| compound | space group | case | functional | remark | result |
|---|---|---|---|---|---|
| Sr5As4 | Cmce | electrons | HSE06 with spin–orbit coupling | - | max. power factor/τ (T = 300 K) 31 ×10¹⁰ W/(m K² s); max. power factor/τ (T = 600 K) 52 ×10¹⁰ W/(m K² s); max. power factor/τ (T = 900 K) 62 ×10¹⁰ W/(m K² s) |
| Ba4Ti3O10 | Fmm2 | holes in the valence band | HSE06 with spin–orbit coupling | - | max. power factor/τ (T = 300 K) 18 ×10¹⁰ W/(m K² s); max. power factor/τ (T = 600 K) 28 ×10¹⁰ W/(m K² s); max. power factor/τ (T = 900 K) 36 ×10¹⁰ W/(m K² s) |
| TbAgPb | P63mc | holes in the valence band | r2SCAN with spin–orbit coupling | The undoped crystal's own electrons and holes change the coefficient by 10 μV/K or more up to 10²⁰ per cm³ at 300 K, up to 10²⁰ at 600 K and up to 10²¹ at 900 K, and the second set's often at heavier doping and lower temperature too. Those values, of which some even have their sign reversed, hang on the overlap, and on giving electrons and holes the same relaxation time. r2SCAN can close a real gap. In the DFT code and without spin-orbit coupling, HSE06 gives these bands no gap | max. power factor/τ (T = 300 K) 0.60 ×10¹⁰ W/(m K² s); max. power factor/τ (T = 600 K) 2.2 ×10¹⁰ W/(m K² s); max. power factor/τ (T = 900 K) 3.6 ×10¹⁰ W/(m K² s) |
| BeGeN2 | I-42d | electrons | HSE06 with spin–orbit coupling | - | max. power factor/τ (T = 300 K) 7.6 ×10¹⁰ W/(m K² s); max. power factor/τ (T = 600 K) 22 ×10¹⁰ W/(m K² s); max. power factor/τ (T = 900 K) 42 ×10¹⁰ W/(m K² s) |
| Cd4BeTe5 | I-4 | electrons in the conduction band | r2SCAN with spin–orbit coupling | - | maximum PF/τ at 900 K with a Seebeck coefficient of at least 100 μV/K in magnitude 6.6 ×10¹⁰ W/(m K² s) |
| iridium sesquiselenide | R-3c | holes in the valence band | r2SCAN with spin–orbit coupling | The undoped crystal's own electrons and holes change the coefficient by 10 μV/K or more up to 10¹⁸ per cm³ at 600 K and up to 10¹⁹ at 900 K, and the second set's often at heavier doping and lower temperature too. Those values hang on the gap, and on giving electrons and holes the same relaxation time. r2SCAN usually makes a gap too narrow. HSE06 gives these bands a gap of 1.07 eV | max. power factor/τ (T = 300 K) 20 ×10¹⁰ W/(m K² s); max. power factor/τ (T = 600 K) 42 ×10¹⁰ W/(m K² s); max. power factor/τ (T = 900 K) 57 ×10¹⁰ W/(m K² s) |
| WMoSe4 | P-6m2 | holes in the valence band | HSE06 with spin–orbit coupling | - | max. power factor/τ (T = 300 K) 6.3 ×10¹⁰ W/(m K² s); max. power factor/τ (T = 600 K) 14 ×10¹⁰ W/(m K² s); max. power factor/τ (T = 900 K) 22 ×10¹⁰ W/(m K² s) |
| MgZn3Te4 | I-42m | holes in the valence band | HSE06 with spin–orbit coupling | - | max. power factor/τ (T = 300 K) 6.1 ×10¹⁰ W/(m K² s); max. power factor/τ (T = 600 K) 18 ×10¹⁰ W/(m K² s); max. power factor/τ (T = 900 K) 33 ×10¹⁰ W/(m K² s) |